Task: estimate the PBEsol result for Si: the Si(001) surface with 1 Al and 3 N added, structure e69de1.
Answer: energy from the start -3.97 eV

Q: What does r²SCAN give for delafossite CuLaO₂ (space group R-3m, rhombohedral)?
A: The mean surface energy of the equilibrium shape is 0.62 J/m², the share of the equilibrium shape on its main form of face is 95 %, the flatness of the equilibrium shape is 1, the elongation of the equilibrium shape is 1.68, the sphericity of the equilibrium shape is 0.79 and the formation energy of a 5 nm particle is -2.389 eV per atom.

Task: estimate the r2SCAN+rVV10 result for Sc4O4SeS (space group P2/m).
Answer: volume 14 Å³/atom

Q: What does r²SCAN give for Al₆HSc₂ (space group Imm2, orthorhombic)?
A: The energy of formation is -0.3 eV/atom.